Simulation summary

W₅Mo₇ in No. 10, vanadium at the molybdenum position (site 4 of 4), substituted fraction x = 1/14 by DFT-HSE06 -> density of states within about 0.4 eV of the Fermi level 0.381 states/eV per atom
Zr₃Ta₂AlC₂ (112̄0) in No. 156, d_slab = 6.3 Å by MGGAC -> density of states within about 0.2 eV of the Fermi level 0.634 states/eV per atom
Ag₃Cu₂Pt₂ in No. 69 by DFT-r2SCAN -> density of states within about 0.4 eV of the Fermi level 0.373 states/eV per atom, energy of mixing from Ag3Cu4 and Ag3Pt4 in the I4/mmm structure -91.98 meV/atom
NdIrInAl₄ in No. 123 by DFT-PBEsol -> volume 19.1 Å³ per atom
V2Pt3 in I4/mmm, (110) surface, 5.7 Å film by DFT-PBEsol -> surface energy 2.81 J/m²
YPt2Al in P63/mmc, (10-10) surface, 3.7 Å film by DFT (LDA) -> work function 3.41 eV
Mo4GaGeC2 in P-6m2, (11-20) surface, 7.7 Å film by DFT (LDA) -> density of states within about 0.2 eV of the Fermi level 0.610 states/eV per atom
CoPt₂Ni, (100)-oriented slab, approximately 9 Å in thickness, {110}-oriented with respect to the parent tetragonal axes by DFT-HSE06 -> density of states within about 0.2 eV of the Fermi level 0.312 states/eV per atom, spin polarisation near the Fermi level -14.10 %, largest spin moment on one atom 2.446 μB
CoCuAu₂In₂ in No. 12 by OFR2 -> density of states within about 0.4 eV of the Fermi level 0.442 states/eV per atom
H₆AlO₄I in No. 15, germanium at the aluminum position, substituted fraction x = 1/4 by r2SCAN+D3(BJ) -> substitution energy 6.45 eV
MgCu2V2O8 in C2/m, Hf substituting for V, 1 in 4 by PBEsol+DMFT (remark: not the ground state) -> largest lasting moment of a d shell in the paramagnet 0.757 μB, largest instantaneous moment of a d shell 1.437 μB
CaIr₂RhAl₄ (101̄0) in No. 166, d_slab = 4.9 Å by DFT-r2SCAN -> surface energy 1.70 J/m²
LaPtGeSi in No. 11 by DFT-HSE06 -> density of states within about 0.4 eV of the Fermi level 0.297 states/eV per atom
K₂SnHfSe₄ in No. 10, gallium at the tin position, substituted fraction x = 1/4 by DFT-r2SCAN -> lattice constant a 7.275 Å, lattice constant b 4.056 Å, lattice constant c 7.817 Å, mean distance from the doped site to its 6 nearest neighbours 2.831 Å, change in volume per atom -1.927 %
Sc₂Pd₅Al in No. 55, lanthanum at the scandium position, substituted fraction x = 1/8 by DFT-PBEsol -> substitution energy 1.16 eV
Al₆As₅Sb in No. 21, neutral aluminum monovacancy (next to 4 As), 24-atom supercell, referenced to the pure elements by DFT-PBEsol -> formation energy 3.73 eV
Sc5Pd4Al, (101) film, about 10 Å thick ({510} on the underlying cubic axes), with Au for the outermost Pd by DFT-PBEsol -> density of states within about 0.2 eV of the Fermi level 0.793 states/eV per atom
CdSnAsSb in No. 9, magnesium at the cadmium position, substituted fraction x = 1/8 by DFT-HSE06 -> computed widest gap near the Fermi level 0.255 eV, computed gap between filled and empty levels 0.255 eV
Sn₅Si₇ in No. 25, neutral silicon monovacancy (site 3 of 7), Sn-rich environment, 24 atoms per supercell by rSCAN (remark: doubtful: it includes the strain energy of another functional's geometry) -> formation energy 2.65 eV
ringwoodite (magnesium orthosilicate), platinum at the silicon position, substituted fraction x = 1/8 by DFT-r2SCAN -> net spin moment of the cell 2 μB, largest spin moment on one atom 0.965 μB
TaCrAlC in P-6m2, (11-20) surface, 6.0 Å film by DFT-r2SCAN -> mean distance to the nearest neighbour 2.187 Å, distance between the film's outermost nuclei 4.530 Å, shortest distance between two atoms 1.953 Å
CoNi2Al4 in R-3m, (0001) surface, 12.9 Å film by DFT-r2SCAN -> work function 4.36 eV
YScSb (100) in No. 129, d_slab = 10.7 Å by HSE03 -> computed band gap 0.00 eV
V8Ga2C3N3 in P-3m1 by PET-MAD-S 1.6 (machine-learned potential) -> elastic constant C44 146.3 GPa, Poisson's ratio (Hill average) 0.232
Ba₂YB₂O₆Cl in No. 11 by evGW@r2SCAN -> computed widest gap near the Fermi level 6.662 eV, computed gap between filled and empty levels 6.662 eV
ordered Ba₁.₅Ca₀.₅LaN₂ in No. 6 by vdW-DF2 -> density of states within about 0.4 eV of the Fermi level 0.329 states/eV per atom, energy of mixing from Ca2LaN2 and Ba2LaN2 in the R-3m structure 6.886 meV/atom
PbSn₅Se₆ in No. 12, neutral argon interstitial, supercell size: 36 atoms by DFT-r2SCAN (remark: doubtful: the cells may differ in a second way, such as a distortion that only some of them made, so their differences needn't come from the stated change) -> computed widest gap near the Fermi level 0.208 eV, computed gap between filled and empty levels 0.208 eV
LaFeSi₂ (001) in No. 63, d_slab = 10.0 Å by DFT-PBEsol -> magnetic moment 0.22 μB per atom
ScHfZn₂ in No. 123, neutral scandium monovacancy, 32-atom supercell, referenced to the pure elements by DFT-r2SCAN -> formation energy 2.39 eV
Np₂SO in No. 123 by MS-PBEl (remark: doubtful: it includes the strain energy of another functional's geometry) -> energy of mixing from NpS and NpO in the Fm-3m structure 191.4 meV/atom
RhPSe (001) in No. 198, d_slab = 11.6 Å by MGGAC -> electron affinity 4.96 eV
Ge4Bi3InTe10 in Pm by DFT-r2SCAN -> density of states within about 0.4 eV of the Fermi level 0.203 states/eV per atom